formula, symmetry, system, functional, remark, result
Zr₅Si₃, P3̄1m, "Al substituting for Si, 1 in every 18 substituted", DFT (r2SCAN), -, a-axis length 8.010 Å; cell length c 5.577 Å; ⟨d⟩ from the doped site to its 11 NNs 2.953 Å; relative change in mean atomic volume 0.483 %
AuLiH₂, R3̄m, -, DFT (r2SCAN), -, atomic volume 11 A^3/atom
YTeBr, Pmmn, "free-standing 2D crystal, 2 monolayers", r2SCAN+D3(BJ), -, computed lowest direct band-gap energy E_dir 1.835 eV
ordered Sr₀.₂Ca₀.₈O, C2/m, "(010)-oriented surface, 3.4 Å thick", HLE16, -, computed Eg 3.2 eV
AlCuLaSi₂, I4̄m2, -, SG4, -, average DOS within approximately ±0.4 eV of the Fermi level 0.413 states/eV per atom
VCs₂F₂Br₄, I4/mmm, -, hybrid DFT (HSE06), -, atomic volume 35 A^3/atom
niobium(II) oxide (NbO), Pm3̄m, "Sc substituting for Nb, 1 in every 12 substituted", DFT (LDA), -, average DOS within approximately ±0.4 eV of the Fermi level 0.359 states/eV per atom
YSbO₃, R3m, -, MACE-MPA-0+D3(BJ) (machine-learned potential), doubtful: the cell's symmetry or starting geometry may have kept it from a lower structure, atomic volume 18 A^3/atom